Simulation summary

Calculations on GaCuV2 [#47] with optPBE-vdW (remark: without LO-TO splitting) yield a highest phonon wavenumber at q = 0 (without LO–TO splitting) of 277 1/cm. Calculations on GeZr3C3Sn [#38] (lattice fixed to that of GeTa3C3Sn) with HISS yield a mean density of states in a window of roughly ±0.2 eV centred on E_F of 0.247 states/eV per atom. With DFT-PBEsol, we obtain for Al2Mo5TiC4 [#156] a mean density of states in a window of roughly ±0.4 eV centred on E_F of 0.641 states/eV per atom, an isotropic shear modulus μ (Hill approximation) of 117.6 GPa, a polycrystalline Young's modulus (Hill) of 299.9 GPa, a C11 of 366.4 GPa, a C12 of 151.3 GPa and a C13 of 150.1 GPa. Calculations on TiHfNS [#160] with DFT (LDA) yield a mean density of states in a window of roughly ±0.2 eV centred on E_F of 0.583 states/eV per atom and a ⟨v_F⟩ of 4.328 10⁵ m/s. With HSE12, we obtain for Ag2BC2 [I4/mmm] a K_0 of 62 GPa. Calculations on Ga4BAs5 [#160] with MACE-MPA-0 (machine-learned potential) yield a mean atomic volume of 21.8 Å³/atom. Calculations on Pt3Pd3La4Sr2 [#139] with optB88-vdW yield a calculated band gap E_g of 0.00 eV. Calculations on Hg3Se2S [#8] with N12 yield a mean atomic volume of 28.3 Å³/atom. Calculations on CdZn5O6 [P3m1] with optB88-vdW yield a calculated minimum direct energy gap of 0.289 eV. With hybrid DFT (HSE06), we obtain for Mo2VN3 [#155] a C33 of 872.4 GPa, a C44 of 192.8 GPa, a VRH Poisson's ratio of 0.253, a longitudinal acoustic velocity (polycrystalline average) of 9.138 km/s, a polycrystalline transverse sound velocity of 5.255 km/s and a Debye temperature derived from elastic moduli of 824.8 K. Calculations on Mg2SnS3O [Cm] with DFT-PBEsol yield a mean atomic volume of 21.3 Å³/atom. With hybrid DFT (HSE06), we obtain for CdZn4S3Te2 [R3m] (-1.5% biaxial strain in the (11-20) plane) a mean atomic volume of 24.1 Å³/atom. With BEEF-vdW, we obtain for RbNa2P [R-3m] a mean atomic volume of 31.4 Å³/atom. Calculations on Co3HfB [#221] with HISS yield a longitudinal acoustic velocity (polycrystalline average) of 6.259 km/s, a polycrystalline transverse sound velocity of 3.439 km/s and a Debye temperature derived from elastic moduli of 516.1 K. With vdW-DF2, we obtain for HgK2Se [#225] a C44 of 9.61 GPa, a VRH Poisson's ratio of 0.280, a longitudinal acoustic velocity (polycrystalline average) of 2.837 km/s, a polycrystalline transverse sound velocity of 1.569 km/s and a Debye temperature derived from elastic moduli of 161.2 K. Calculations on NiFe3B2 [#42] with PBEsol+DMFT yield a calculated band gap E_g of 0.00 eV. With DFT-PBEsol, we obtain for GaNi2Cu2Zr [#44] a polycrystalline transverse sound velocity of 2.691 km/s and a Debye temperature derived from elastic moduli of 382.3 K. With DFT (r2SCAN), we obtain for NiFe5 [#123] (+1.5% axial strain in the [001] direction) (remark: not the ground state) a calculated band gap E_g of 0.00 eV. With DFT-PBEsol, we obtain for Heusler NbRu2Ga [Fm-3m] a mean density of states in a window of roughly ±0.2 eV centred on E_F of 0.073 states/eV per atom. Calculations on GaZnAgSr [#160] with hybrid DFT (HSE06) yield a Debye temperature derived from elastic moduli of 217.9 K. With hybrid DFT (HSE06), we obtain for GaHg2CuTe4 [#8] a mean atomic volume of 31.4 Å³/atom. With DD-PBE0, we obtain for IrSF [#156] (at p = 4 GPa) a calculated band gap E_g of 1.88 eV. With DD-r²SCANH, we obtain for MgAs2O6 [#162] (-1.6% axial strain in the [11-20] direction) a calculated minimum direct energy gap of 7.421 eV. With hybrid DFT (HSE06), we obtain for AlScN2 [#156] (biaxial ε_∥ = +1%, (11-20) plane) a calculated band gap E_g of 4.36 eV. With DFT-PBEsol, we obtain for GaAlIn2SbAs3 [#8] a K_0 of 57 GPa. With MVS, we obtain for CClF3 [Cmc21] (at 4 GPa) a calculated band gap E_g of 7.88 eV. Calculations on SnRb2Cl2Br4 [#12] with DFT-PBEsol yield a mean atomic volume of 32.0 Å³/atom. Calculations on TiZr2TaN4 [#25] with PET-OMat-S (machine-learned potential) yield an isotropic shear modulus μ (Hill approximation) of 120.8 GPa, a polycrystalline Young's modulus (Hill) of 314.8 GPa, a VRH Poisson's ratio of 0.303, a longitudinal acoustic velocity (polycrystalline average) of 7.018 km/s, a polycrystalline transverse sound velocity of 3.730 km/s and a Debye temperature derived from elastic moduli of 555.1 K. Calculations on Zn3HgSe3Te [#156] with Stillinger-Weber (force field) (remark: without LO-TO splitting) yield a highest phonon wavenumber at q = 0 (without LO–TO splitting) of 326 1/cm. With hybrid DFT (HSE06), we obtain for InAl3Mg2Se8 [#166] a formation energy from the elements of -1.03 eV/atom. With PET-OMat-S+D3(BJ) (machine-learned potential), we obtain for Bi2Ag2RbCs3 [#6] (remark: without LO-TO splitting) a highest phonon wavenumber at q = 0 (without LO–TO splitting) of 160 1/cm. Calculations on NbTaSr2F14 [#6] ((001) biaxial strain, ε_∥ = +1.5%, ε_⊥ = 0) with hybrid DFT (HSE06) yield a calculated minimum direct energy gap of 6.986 eV.